film of TaRh3 on 3C-SiC(001) | r2SCAN with HSE06 band edges (remark: this method failed its lab check) | electron barrier 0.70 eV | hole barrier 1.53 eV
film of Nb3Sn on SiGe(001) | r2SCAN meta-GGA | interface energy 0.74 J/m²
β-Al0.25In0.25Ga1.5O3/β-AlGaO3 on β-Ga2O3(−201) | a dielectric-dependent hybrid+SOC (remark: this method failed a lab check: barrier for holes) | hole barrier from the first layer into the second 0.303 eV
rutile IrO2(100)/rock-salt NaH(100) | r2SCAN+rVV10 with HSE06 band edges (remark: this method failed a lab check: a barrier's change between two metals on one substrate) | electron barrier 4.20 eV | hole barrier 0.70 eV
film of ScNi2Ga on AlGaN2(000-1) | r2SCAN meta-GGA | interface energy 0.40 J/m²
monoclinic Co2Al9(101)/cubic Rb2Te(111) | r2SCAN+rVV10 with HSE06 band edges (remark: this method failed a lab check: a barrier's change between two metals on one substrate) | electron barrier 0.33 eV | hole barrier 2.19 eV
cubic ZrN(100) with a trigonal TiTe2(0001) overlayer | r2SCAN+rVV10 | work of separation 1.40 J/m² | shortest distance across 3.01 Å | contact potential 2.86 eV
film of Ag3Sn on Ge(111) | r2SCAN meta-GGA | interface energy 0.56 J/m²
amorphous Ga0.6Ge0.4O1.7 on GaN | r2SCAN with hybrid band edges (remark: a learned potential made the glass) | hole barrier 1.673 eV
In0.0625Ga0.9375As0.25P0.75/In0.0625Al0.8125Ga0.125P on GaP(001) | HSE06+SOC | electron barrier from the first layer into the second -0.453 eV | hole barrier from the first layer into the second 0.682 eV | calculated first layer's gap 1.933 eV | calculated second layer's gap 2.162 eV
tetragonal SrCu2O2(100) with a tetragonal TiSb2(110) overlayer | r2SCAN+rVV10 | shortest distance across 1.85 Å | interface dipole 1.52 eV
P4/mmm TiAlN2(001) [rock salt (100)] on Fd-3m NdMg2(100) | r2SCAN+rVV10 | work of separation 1.57 J/m² | shortest distance across 2.59 Å | contact potential -1.51 eV
GaSe on TeO2 | r2SCAN+rVV10 | binding energy 13.48 meV/Å² | spacing 3.182 Å | interface dipole 0.029 eV
orthorhombic Cu2GeTe3(121)/hexagonal LaBr3(10-10) | r2SCAN+rVV10 with HSE06 band edges (remark: this method failed a lab check: a barrier's change between two metals on one substrate) | electron barrier 1.94 eV | hole barrier 2.47 eV
cubic TiN(100) with a C15 YPt2(110) overlayer | r2SCAN+rVV10 | work of separation 1.90 J/m² | shortest distance across 2.18 Å | contact potential 1.66 eV
Fd-3m MgAl2O4(100) on Pm-3m RuAl(100) | r2SCAN+rVV10 (remark: this method missed its lab check) | electronic permittivity of the film along the normal 2.94
GaN with an a-SmYO3 overlayer | r2SCAN with hybrid band edges (remark: a learned potential made the glass; this method failed a lab check: barrier for electrons; 4f levels left out) | electron barrier 1.116 eV
TaN(110)/MoSSe monolayer (S side down) junction | r2SCAN+rVV10 with HSE06 band edges (remark: this method failed a lab check: a barrier's change between two contacts, against spectra) | electron barrier 0.649 eV | hole barrier 1.298 eV
cubic RuAl(110)/cubic Y3Al5O12(110) | r2SCAN+rVV10 with HSE06 band edges (remark: this method failed a lab check: a barrier's change between two metals on one substrate) | electron barrier 2.24 eV | hole barrier 4.00 eV
amorphous Tb0.8Si0.2O0.97N0.42 on monolayer MoS2 | r2SCAN meta-GGA (remark: a learned potential made the glass; this method failed its lab check) | insulator density 7.168 g/cm³ | insulator's optical permittivity 4.253
orthorhombic PdP2O6(210)/α-Zn2SiO4(21-31) junction | r2SCAN+rVV10 with HSE06 band edges | valence offset (film less substrate) -0.07 eV | conduction offset (film less substrate) -0.97 eV
film of VB2 on ZnS(110) | r2SCAN meta-GGA | interface energy 1.25 J/m²
a-Al2O3–crystalline YZrN2 interface, with 4.5 O/nm² at the interface | r2SCAN meta-GGA (remark: a learned potential made the glass; this method failed its lab check) | effective work function 4.458 eV
P63/mmc Hf2S(0001) on I-42m Cu2CdGeSe4(001) | r2SCAN+rVV10 | shortest distance across 2.60 Å | interface dipole 0.02 eV
a-HfO2–Pb3Ta interface | r2SCAN with HSE06 band edges (remark: a learned potential made the glass; doubtful) | hole barrier 3.81 eV
GaN with an a-Y0.7B0.3O1.5 overlayer | r2SCAN with hybrid band edges (remark: a learned potential made the glass) | hole barrier 1.166 eV
a-ZrO2–crystalline PtRu interface, with 7 O/nm² at the interface | r2SCAN meta-GGA (remark: a learned potential made the glass; this method failed its lab check) | effective work function 6.117 eV
Ni(111) on a La2O3(0001) substrate | r2SCAN+rVV10 (remark: this method failed a lab check: a work of adhesion's change between two substrates) | work of separation 1.38 J/m² | work of adhesion (at most twice the metal's surface energy) 1.38 J/m² | contact angle 116 degrees
tetragonal CuGaTe2(110) with a chalcopyrite CuInTe2(110) overlayer | r2SCAN+rVV10 | work of separation 0.98 J/m² | shortest distance across 2.55 Å | interface dipole -0.03 eV
film of NbIr on AlGaN2(10-10) | r2SCAN meta-GGA | interface energy 1.68 J/m²
film of NiP on SiGe(110) | r2SCAN with HSE06 band edges (remark: this method failed its lab check) | electron barrier 0.77 eV | hole barrier 0.27 eV
In0.125Al0.8125Ga0.0625N/GaN heterostructure on GaN(0001) | HSE06+SOC (remark: this method failed a lab check: barrier for holes) | hole barrier from the first layer into the second -0.428 eV